{"compound": "In₃GaAlP₅", "space_group": "R3m", "method": "r2SCAN", "hole effective mass (harmonic mean over directions) [m_0]": 0.230}